Calculated properties

Task: estimate the r2SCAN + SOC result for the La-Ni-Sn compound LaNi₂Sn₂ (I4/mmm) (r2SCAN-relaxed structure).
Answer: Sharvin conductance per unit area through the (001) plane 0.633 ×10¹⁵ S/m², Sharvin conductance per unit area through the (100) plane 0.558 ×10¹⁵ S/m², Sharvin conductance per unit area through the (110) plane 0.552 ×10¹⁵ S/m², Sharvin conductance per unit area through the (101) plane 0.601 ×10¹⁵ S/m² and Sharvin conductance per unit area through the (111) plane 0.575 ×10¹⁵ S/m²

Q: What does TASK give for CaCu₂Ge₂ (calcium copper germanide) (I4/mmm) (remark: not checked against measurements)?
A: The Sharvin conductance per unit area through the (001) plane is 0.672 ×10¹⁵ S/m², the Sharvin conductance per unit area through the (100) plane is 0.540 ×10¹⁵ S/m², the Sharvin conductance per unit area through the (110) plane is 0.537 ×10¹⁵ S/m², the Sharvin conductance per unit area through the (101) plane is 0.568 ×10¹⁵ S/m², the Sharvin conductance per unit area through the (111) plane is 0.551 ×10¹⁵ S/m² and the mean ballistic G/A, averaged over all planes is 0.592 ×10¹⁵ S/m².

Q: What does r2SCAN + SOC give for half-Heusler MgNiSb (r2SCAN-relaxed structure)?
A: The Sharvin conductance per unit area through the (001) plane is 0.687 ×10¹⁵ S/m², the Sharvin conductance per unit area through the (110) plane is 0.683 ×10¹⁵ S/m² and the Sharvin conductance per unit area through the (111) plane is 0.726 ×10¹⁵ S/m².

Task: estimate the RPBE result for Ta2Be (I4/mcm) (remark: not checked against measurements).
Answer: Sharvin conductance per unit area through the (001) plane 0.726 ×10¹⁵ S/m², Sharvin conductance per unit area through the (100) plane 0.546 ×10¹⁵ S/m², Sharvin conductance per unit area through the (110) plane 0.570 ×10¹⁵ S/m², Sharvin conductance per unit area through the (101) plane 0.688 ×10¹⁵ S/m², Sharvin conductance per unit area through the (111) plane 0.667 ×10¹⁵ S/m² and mean ballistic G/A, averaged over all planes 0.634 ×10¹⁵ S/m²